Simulation summary

crystal; system; method; difference in zero-point energy between the transition state and the adsorbed state (TS minus adsorbed) [eV]; zero-point energy correction to the transition-state energy, relative to the separated reactants [eV]; ZPVE correction to the pre-reaction co-adsorption energy of both molecules [eV]; zero-point vibrational energy correction to the overall reaction energy, separated reactants to separated products [eV]
Si(100)-(2×1), with one OH and one H on each dimer, and every OH on the same side of the row; etch step (*Si)2(*SiH)Si(OH) + H2O(g) + H2O(g) → (*Si)(*SiH)Si(OH)2 + *SiH + H2O(g) (H2O breaking the Si-Si back bond, with a second H2O as the proton's relay), 1.18 nm² cell; r2SCAN+rVV10; -0.13; 0.08; 0.21; 0.01